crystal & space group & system & theory & remark & result \\
\hline
211 MAX phase AlCNb2 & - & - & optB86b-vdW & - & density of states within about 0.2 eV of the Fermi energy 0.399 states/eV per atom \\
ordered Cs0.5Rb1.5MnSb2 & Amm2, no. 38 & - & MACE-MPA-0 (machine-learned potential) & - & average volume per atom 37.9 Å3/atom \\
ordered Hf0.75Ti0.25O2 & R-3m, no. 166 & - & PBEsol+DMFT & - & maximum PM-phase persistent d-shell moment 0.022 μB; maximum short-time (τ = 0) d-shell moment 1.140 μB \\
SbNO2F6 & Cmmm & at 4 GPa & HSE06+D3 & - & lowest photon energy hν with α ≥ 10 μm⁻¹ 6.835 eV; 589 nm reflectivity 4.000 %; refractive index n (λ = 589 nm) 1.500; 589 nm extinction coefficient 0.000; refractive index n (λ = 193 nm) 1.748; 193 nm extinction coefficient 0.064 \\
B19 VPt & Pmma & +2.4% uniaxial strain along [100] & MACE-MPA-0 (machine-learned potential) & - & energy relative to the unstrained structure 7.616 meV atom⁻¹; uniaxial tensile stress (negative in compression) 7.008 GPa \\
β-zinc tetraborate & - & - & GGA-PBEsol & - & average volume per atom 7.6 Å3/atom \\
Ta8V & I4/mmm, no. 139 & - & MS-PBEl & - & density of states within about 0.2 eV of the Fermi energy 1.432 states/eV per atom \\
Ba3OS4Si & R3m, no. 160 & at 0.5 GPa & HSE & - & theoretical smallest valence-to-conduction band gap at the same k-point 3.901 eV \\
LaO6V2 & C2/m, no. 12 & - & r²SCAN & - & average volume per atom 15.1 Å3/atom \\
Mg2Pt4B & Cmmm & -1% biaxial strain in the (001) plane & GGA-PBEsol & - & theoretical bandgap 0.00 eV \\
MgScSn6 & P4/mmm & - & r²SCAN & - & average volume per atom 24.8 Å3/atom \\
Pt3Te2 & R32, no. 155 & - & HSEsol & - & theoretical bandgap 0.00 eV \\
Co3Ni3W2 & R32, no. 155 & - & EAM (force field) & - & lowest Γ-point phonon frequency excluding acoustic modes (imaginary reported as negative) 40.01 1/cm \\
C3Si2Sn7 & Cm, no. 8 & - & MACE-MPA-0 (machine-learned potential) & without LO-TO splitting & ω_max(Γ) 485 1/cm \\
VSn2PtS8 & P-3m1 & - & r2SCAN+rVV10 & - & formation energy per atom -0.65 eV atom⁻¹ \\
GdZnSi & P-6m2 & - & GGA-PBEsol & - & theoretical bandgap 0.00 eV \\